DFT results

SevenNet-l3i5 (machine-learned potential) run on CoCuIn [P3m1] finished: volume = 14.6 Å³ per atom
r2SCAN meta-GGA run on hexagonal CrMo2N4Ta [No. 187] finished: volume = 9.8 Å³ per atom